Calculated properties

We ran HSE06-D3(BJ) on r2SCAN+rVV10 geometries on one NO molecule on free-standing monolayer h-BN with a triangular nine-atom hole (six B and three N) whose 9 rim atoms each carry one H (remark: r2SCAN+rVV10 missed its lab check on the few such cases measured) and found that its adsorption energy (in its physisorption well on the way out, negative if bound) is -0.175 eV and its adsorption energy (in its physisorption well on the way in, negative if bound) is -0.150 eV.

When one He atom + pristine monolayer graphene (free-standing) is calculated with HSE06-D3(BJ) on r2SCAN+rVV10 geometries (remark: r2SCAN+rVV10 missed its lab check on the few such cases measured), the physisorption energy (negative if bound) is -0.022 eV.

We ran rev-vdW-DF2 on Al(CH3)3 on a clean W(110) slab (coverage 0.88 per nm², intact) (remark: the same calculation in r2SCAN+rVV10 missed its lab check; at best metastable, as a reacted form is lower in r2SCAN+rVV10) and found that its energy of adsorption from one-half of an isolated hexamethyldialuminum molecule is -1.43 eV.

When the reaction P2(g) → P2* (adsorption of a growth species) on β phase of the clean GaAs(001)-c(4×4) surface (1.28 nm² cell) is calculated with rev-vdW-DF2//r2SCAN+rVV10 (remark: not checked against measurements; a bond of the slab itself opens; includes a rearrangement of the surface), the E_ads (negative for exothermic adsorption) is -0.70 eV.

When one HF molecule on free-standing graphene with a divacancy whose 4 rim atoms are replaced by O is calculated with rev-vdW-DF2 on r2SCAN+rVV10 geometries (remark: r2SCAN+rVV10 missed its lab check on the few such cases measured), the physisorption energy (negative if bound) is -0.300 eV.

We ran r2SCAN+rVV10 on the reaction GaCl(g) → GaCl* (adsorption of a growth species) on clean AlN(10-10) (1.23 nm² cell) (remark: not checked against measurements) and found that its E_ads (negative for exothermic adsorption) is -2.74 eV.

When the reaction As4(g) → As4* (adsorption of a growth species) on clean As-terminated Si(001)-(2×1) (2.36 nm² cell) is calculated with RPBE//r2SCAN+rVV10 (remark: not checked against measurements), the E_ads (negative for exothermic adsorption) is 0.29 eV.

We ran RPBE on rescaled rev-vdW-DF2 geometries on atomic N on the Si-terminated tetragonal MoSi2(112) surface (1.2 N atoms/nm², most stable site) (remark: the same calculation in rev-vdW-DF2 missed its lab check on pure metals) and found that its energy change on dissociating gaseous NH₃ into one N adatom and 3/2 H₂(g) (negative if energy is released) is 0.28 eV.

When the boron atom adsorbed on the Si termination of CoSi₂(111) (2.0 B atoms/nm², most stable site) is calculated with RPBE on rescaled rev-vdW-DF2 geometries (remark: the same calculation in rev-vdW-DF2 missed its lab check on pure metals; the thin clean slab is slightly more stable with its upper planes slid), the energy change on dissociating gaseous BH₃ into one B adatom and 3/2 H₂(g) (negative if energy is released) is 0.11 eV.

When AlMe3 adsorbed on Si(111) with one H on each top Si atom (coverage 0.87 per nm², intact) is calculated with ωB97M-V//r2SCAN+rVV10 (remark: not checked against measurements), the energy of adsorption from one-half of an isolated hexamethyldialuminum molecule is 0.04 eV.

When atomic Cl on the Mo(110) surface (1.8 Cl atoms/nm², most stable site) is calculated with r2SCAN+rVV10 on rescaled rev-vdW-DF2 geometries (remark: the same calculation in rev-vdW-DF2 missed its lab check on pure metals), the adsorption energy (Cl taken from gaseous HCl minus ½ H2, negative if exothermic) is -2.25 eV.

When AlMe3 adsorbed on α-cristobalite SiO2(101) with 4.9 OCH3 per nm² (coverage 0.61 per nm², intact) is calculated with rev-vdW-DF2//r2SCAN+rVV10 (remark: not checked against measurements; at best metastable, as a reacted form is lower in r2SCAN+rVV10), the energy of adsorption from one-half of an isolated hexamethyldialuminum molecule is -0.39 eV.

When one H2 molecule on free-standing pristine monolayer 1T-PtSe2 is calculated with r2SCAN+rVV10 (remark: r2SCAN+rVV10 missed its lab check on the few such cases measured), the physisorption energy (negative if bound) is -0.027 eV.

We ran r2SCAN+rVV10 on the reaction GaCl(g) → GaCl* (adsorption of a growth species) on clean InN(0001) with a 2×2 In-adatom reconstruction (1.30 nm² cell) (remark: not checked against measurements; a bond of the slab itself opens; includes a rearrangement of the surface) and found that its E_ads (negative for exothermic adsorption) is -2.11 eV.

When B adsorbed on Ru(0001) (1.7 B atoms/nm², most stable site) is calculated with rev-vdW-DF2 (remark: this method missed its lab check on pure metals), the energy change on dissociating gaseous BH₃ into one B adatom and 3/2 H₂(g) (negative if energy is released) is -1.11 eV.

When AlMe2Cl adsorbed on bare α-Al2O3(1-102) (coverage 0.82 per nm², intact) is calculated with ωB97M-V//r2SCAN+rVV10 (remark: not checked against measurements), the adsorption energy with respect to 1/2 (AlMe2Cl)2(g) is -2.42 eV.